Computed values

[RPA, on RPBE's structures] NiPtSn (P63/mmc), (11-20) surface, sites: 1: RPA adsorption energy of H = -0.33 eV
[RPA, on RPBE's structures] Li2Pd2Be(0001) surface (No. 166): RPA adsorption energy of H = -0.35 eV, E_ads^RPA(CO) = -0.64 eV, atomic hydrogen adsorption energy minus CO adsorption energy within the random-phase approximation (RPA) = 0.29 eV
[the study of adsorption in the RPA (on RPBE's orbitals and r²SCAN's structures)] Co2OsGe4Te2(100) surface (No. 14), sites: 1: RPA adsorption energy of H = -0.20 eV
[RPA, on RPBE's structures] VCr2C2(130) surface (No. 63), sites: 1: RPA adsorption energy of H = -0.46 eV
[RPA, on RPBE's structures] MgFe2Ir2 (P4/nmm), (001) surface, sites: 1: RPA adsorption energy of H = -0.07 eV
[RPA, on RPBE's structures] NiIrSb2(010) surface (No. 58), sites: 1: RPA adsorption energy of H = -0.44 eV
[RPA, on RPBE's structures] β-brass (CuZn), (110) facet, sites: 1 (remark: relaxed again to a volume 9% larger than its try's): RPA adsorption energy of H = -0.08 eV, E_ads^RPA(CO) = -0.25 eV, atomic hydrogen adsorption energy minus CO adsorption energy within the random-phase approximation (RPA) = 0.17 eV
[RPA, on RPBE's structures] Pt3Ga2Si4(001) surface (No. 127): RPA adsorption energy of H = 0.10 eV, E_ads^RPA(CO) = -0.73 eV, atomic hydrogen adsorption energy minus CO adsorption energy within the random-phase approximation (RPA) = 0.83 eV
[RPA, on RPBE's structures] Pt3Ga2GeSi3 (Pmmn), (010) surface: RPA adsorption energy of H = -0.41 eV, E_ads^RPA(CO) = -0.55 eV, atomic hydrogen adsorption energy minus CO adsorption energy within the random-phase approximation (RPA) = 0.14 eV
[RPA, on RPBE's structures] Cu3AsTe4 (P-43m), (111) surface, sites: 1: RPA adsorption energy of H = 0.02 eV
[RPA, on RPBE's structures] Cu5Au4Si(010) surface (No. 65), sites: 1: RPA adsorption energy of H = 0.05 eV, RPA adsorption energy of O = 2.30 eV, RPA adsorption energy of H relative to that of O = -2.25 eV
[the study of adsorption in the RPA (on RPBE's orbitals and r²SCAN+rVV10's structures)] MgAlSbTe (P3m1), (11-20) surface, sites: 1: RPA adsorption energy of H = 0.53 eV
[RPA, on RPBE's structures] NiIrGa2(110) surface (No. 225), sites: 1: RPA adsorption energy of H = -0.39 eV
[RPA, on RPBE's structures] PdAg3(111) surface (No. 221), sites: 1: RPA adsorption energy of H = -0.09 eV
[RPA, on RPBE's structures] Ca2PdAu(110) surface (No. 225), sites: 2 (remark: relaxed again to a volume 8% larger than its try's): RPA adsorption energy of H = -0.27 eV, E_ads^RPA(CO) = -0.34 eV, atomic hydrogen adsorption energy minus CO adsorption energy within the random-phase approximation (RPA) = 0.08 eV
[RPA, on RPBE's structures] NiIn3 (P42/mnm), (001) surface, sites: 1 (remark: relaxed again to a volume 8% larger than its try's): RPA adsorption energy of H = 0.09 eV
[RPA, on RPBE's structures] Pr2Ni2Pb (Cmmm), (010) surface: RPA adsorption energy of H = -0.60 eV, E_ads^RPA(CO) = -1.53 eV, atomic hydrogen adsorption energy minus CO adsorption energy within the random-phase approximation (RPA) = 0.93 eV
[RPA, on RPBE's structures] YPdAu(110) surface (No. 107), sites: 2: RPA adsorption energy of H = -0.24 eV, E_ads^RPA(CO) = -0.65 eV, atomic hydrogen adsorption energy minus CO adsorption energy within the random-phase approximation (RPA) = 0.41 eV
[RPA, on RPBE's structures] Ta3Ir4Ga(001) surface (No. 12), sites: 1: RPA adsorption energy of H = -0.48 eV
[RPA, on RPBE's structures] MoSb2S(001) surface (No. 2), sites: 1: RPA adsorption energy of H = -0.04 eV, E_ads^RPA(OH) = -0.11 eV, atomic hydrogen adsorption energy minus OH adsorption energy within the random-phase approximation (RPA) = 0.07 eV
[RPA, on RPBE's structures] PtTl(11-20) surface (No. 194), sites: 2: RPA adsorption energy of H = -0.64 eV, E_ads^RPA(CO) = -1.25 eV, atomic hydrogen adsorption energy minus CO adsorption energy within the random-phase approximation (RPA) = 0.61 eV
[RPA, on RPBE's structures] ScHfN2(10-14) surface (No. 166), sites: 1: RPA adsorption energy of H = -0.18 eV
[RPA, on RPBE's structures] L10 NiPt(101) surface (No. 123), sites: 1: RPA adsorption energy of H = -0.50 eV
[RPA, on RPBE's structures] rock-salt ZrC(100) surface (No. 225), sites: 1: RPA adsorption energy of H = -0.47 eV
[RPA, on RPBE's structures] PtSi2 (Fm-3m), (111) surface, sites: 2: RPA adsorption energy of H = -0.29 eV, E_ads^RPA(CO) = 0.18 eV, atomic hydrogen adsorption energy minus CO adsorption energy within the random-phase approximation (RPA) = -0.47 eV
[RPA, on RPBE's structures] NiAs-type PtBi(11-20) surface, sites: 1: RPA adsorption energy of H = -0.31 eV
[RPA, on RPBE's structures] Ti3CN2(001) surface (No. 139), sites: 1: RPA adsorption energy of H = 0.78 eV
[RPA, on RPBE's structures] Hf4Ge2N3(0001) surface (No. 164), sites: 1: RPA adsorption energy of H = -0.19 eV, E_ads^RPA(OH) = -0.14 eV, atomic hydrogen adsorption energy minus OH adsorption energy within the random-phase approximation (RPA) = -0.05 eV
[RPA, on RPBE's structures] Ti3Al7 (C2/m), (001) surface, sites: 1: RPA adsorption energy of H = -0.22 eV, RPA adsorption energy of N = -1.01 eV, RPA adsorption energy of H relative to that of N = 0.79 eV
[RPA, on RPBE's structures] Rh2NbGa(112) surface (No. 139), sites: 1: RPA adsorption energy of H = -0.54 eV
[RPA, on RPBE's structures] MgNiIr(101) surface (No. 74): RPA adsorption energy of H = -0.38 eV
[RPA, on RPBE's structures] Ti2TaIr3(100) surface (No. 51): RPA adsorption energy of H = -0.79 eV